{"formula": "(101) surface of α-cristobalite SiO₂ with a single-silanol density of 4.9 nm⁻²", "case": "etch step (*O)3SiF + SF4(g) → (*O)2SiF2 + *OSF3 (SF4 breaking the Si-O back bond), supercell cross-section 1.63 nm²", "xc": "transition-state theory on rev-vdW-DF2//r²SCAN+rVV10", "remark": "r2SCAN+rVV10 missed its lab check on barriers", "log10(r/s⁻¹) for barrier crossing per vacant site from the gas at 1 Torr and 25 °C": -14.1, "log10(r/s⁻¹) for barrier crossing per vacant site from the gas at 1 Torr and 250 °C": -7.8, "log10(r/s⁻¹) for barrier crossing per vacant site from the gas at 1 Torr and 600 °C": -4.3, "common logarithm of the rate coefficient in s⁻¹ for crossing the barrier from the adsorbed state at 25 °C": -10.7, "common logarithm of the rate coefficient in s⁻¹ for crossing the barrier from the adsorbed state at 250 °C": -1.1, "common logarithm of the rate coefficient in s⁻¹ for crossing the barrier from the adsorbed state at 600 °C": 4.0}
{"formula": "hydrogen-passivated silicon (001) 2×1 surface having SB steps with rebonded edge atoms", "case": "reaction SiHCl3(g) + H* → SiHCl2* + HCl(g) (exchange with a surface group; the two bonds swap partners) at a surface Si atom that is rebonded to a step, periodic surface cell, 4.73 nm²", "xc": "transition-state theory on ωB97M-V//r²SCAN+rVV10 with a CCSD(T) cluster correction", "remark": "not checked against measurements", "log10(rate/s⁻¹) per free site from the gas at 1 Torr, 400 °C": -11.1, "log10(rate/s⁻¹) per free site from the gas at 1 Torr, 600 °C": -7.9, "log10(rate/s⁻¹) per free site from the gas at 1 Torr, 800 °C": -5.9, "log10(rate/s⁻¹) per free site from the gas at 1 Torr, 1000 °C": -4.5, "log10 of the rate coefficient in s⁻¹ for crossing the barrier out of the adsorbed state at 400 °C": -2.8, "log10 of the rate coefficient in s⁻¹ for crossing the barrier out of the adsorbed state at 600 °C": 0.8}
{"formula": "Ge(100)-(2×1), with one OH and one H on each dimer, and every OH on the same side of the row", "case": "reaction O-H* + MoO2Cl2 → O-MoO2Cl* + HCl (first ligand exchange), 1.28 nm² cell", "xc": "transition-state theory on rev-vdW-DF2//r²SCAN+rVV10", "remark": "r2SCAN+rVV10 missed its lab check on barriers", "log10(rate/s⁻¹) per free site from the gas at 1 Torr, 200 °C": 4.4, "log10(rate/s⁻¹) per free site from the gas at 1 Torr, 300 °C": 3.6, "log10(rate/s⁻¹) per free site from the gas at 1 Torr, 400 °C": 3.1, "log10 of the rate coefficient in s⁻¹ for crossing the barrier out of the adsorbed state at 100 °C": 5.5, "log10 of the rate coefficient in s⁻¹ for crossing the barrier out of the adsorbed state at 200 °C": 7.0, "log10 of the rate coefficient in s⁻¹ for crossing the barrier out of the adsorbed state at 300 °C": 8.0}
{"formula": "amorphous Si3N4 with 4.3 NH2 and 4.3 NH per nm²", "case": "etch step (*N)3Si(NH2) + H2O(g) → (*N)2Si(NH2)(OH) + *NH (H2O breaking the Si-N back bond), at the Si that starts bonded to N at 1.73, N at 1.73, N at 1.79 and N at 1.79 Å, whose 1.79 Å bond breaks, 1.16 nm² cell", "xc": "transition-state theory on HSE06-D3(BJ)//r²SCAN+rVV10", "remark": "r2SCAN+rVV10 missed its lab check on barriers; its edge-sharing tetrahedra may be unusually reactive; one patch of a glass that a learned potential made; one site of one small amorphous model; the surface is metastable, as it has a lower form", "log10(r/s⁻¹) for barrier crossing per vacant site from the gas at 1 Torr and 25 °C": -3.7, "log10(r/s⁻¹) for barrier crossing per vacant site from the gas at 1 Torr and 250 °C": -1.6, "log10(r/s⁻¹) for barrier crossing per vacant site from the gas at 1 Torr and 600 °C": -0.4, "common logarithm of the rate coefficient in s⁻¹ for crossing the barrier from the adsorbed state at 25 °C": -3.2, "common logarithm of the rate coefficient in s⁻¹ for crossing the barrier from the adsorbed state at 250 °C": 3.3, "common logarithm of the rate coefficient in s⁻¹ for crossing the barrier from the adsorbed state at 600 °C": 6.8}